First-principles data

formula  system  theory  remark  shortest N-Cu bond length between adsorbate and surface [angstrom]  min. d(H···Cl), H-bond with the adsorbed molecule's N-H as the donor [angstrom]  largest change in N-H bond length on adsorption [angstrom]
adsorbed NH2 on Cu(100) with a c(2×2) Cl overlayer at 0.5 ML coverage in four-fold hollow sites  coverage 0.99 per nm², intact  r2SCAN+rVV10  a bond of the surface opens  1.93  2.24  -0.015